Calculated properties

| Compound | Symmetry | Case | Method | Remark | Result | lab value |
|---|---|---|---|---|---|---|
| (001) surface of Si-containing Ge at −1.5% strain and a relative Sb chemical potential of −0.03 eV | - | - | r2SCAN meta-GGA | - | surface energy σ 0.262 J/m²; clearing potential Δμ_clear -0.808 eV; avg. surface stress 0.0145 N/m; distance in μ from phase coexistence 0.78 eV; segregation energy (E_segr) 0.0431 eV | - |
| tetragonal uranium rhodium silicide URh₂Si₂ | I4/mmm, No. 139 | - | r2SCAN meta-GGA | - | ΔEf -0.98 eV atom⁻¹ | - |
| rhombohedral Ca-Ni-Ag compound Ca₃Ni₈Ag | R-3m, No. 166 | - | r2SCAN meta-GGA | - | ΔEf -0.10 eV atom⁻¹ | - |
| orthorhombic zirconium gallium silicide Zr₅Ga₂Si | Cmcm, No. 63 | - | r2SCAN meta-GGA | - | ΔEf -0.69 eV atom⁻¹ | - |
| monoclinic praseodymium iron silicide PrFeSi₂ | P2₁/m, No. 11 | - | r2SCAN meta-GGA | 4f moments left out | largest atomic magnetic moment 1.72 μB; net magnetization 0.00 T; magnitude of the spin polarisation of the Fermi-level density of states 0.0 %; energetic preference for ferromagnetism over the lowest-lying alternative ordering -117 meV per magnetic atom | - |
| LiPt2Al | Fm-3m | (331) surface | r2SCAN meta-GGA | - | surface energy σ 1.53 J/m² | - |
| rhombohedral RbSbF₆ | R-3, No. 148 | - | HSE06 hybrid DFT | - | computed smallest direct gap 7.84 eV | - |
| ThOI2 | R3m | - | r²SCAN+rVV10 | - | ΔEf -2.50 eV atom⁻¹ | ThOI2 (phase not stated): formation enthalpy = -237.6 kcal/mol (298 K) |